We ran r²SCAN+rVV10 on Ni3Cu7 [C2/m] and found that its K0 is 191 GPa.
We ran r2SCAN on SnDy2Se [I41/amd] and found that its K0 is 67 GPa.
When Si2BAs [I-42d] is calculated with r2SCAN, the K0 is 113 GPa.
We ran r2SCAN on Ti4MgN5 [Immm] and found that its K0 is 268 GPa.
We ran r²SCAN+U on yttrium molybdate [Pba2] and found that its K0 is 47 GPa.
We ran r2SCAN on Ga24ReB7N32 [P1] and found that its K0 is 204 GPa.
When Zn3AgCa2 [Cm] is calculated with r²SCAN+rVV10, the K0 is 54 GPa.
We ran r2SCAN on Ni3Ge2 [R-3m] and found that its K0 is 163 GPa.
We ran PBEsol on Ti5CuSn3 [P63/mcm] and found that its K0 is 126 GPa.
We ran r²SCAN+U on V4RaO8 [C2/m] and found that its K0 is 77 GPa.
When InPd2 [Pnma] is calculated with r2SCAN, the K0 is 147 GPa.
When TiNi7O16 [P-3m1] is calculated with r²SCAN+U+rVV10, the K0 is 81 GPa.
We ran PBEsol on BeCoNb [Imma] and found that its K0 is 210 GPa.
When Pt2MgCaP2 [Pmc21] is calculated with r2SCAN, the K0 is 110 GPa.
When HgMnCl4 [R-3m] is calculated with r²SCAN+rVV10, the K0 is 23 GPa.
We ran r2SCAN on Th2Zn2In [Cmmm] and found that its K0 is 78 GPa.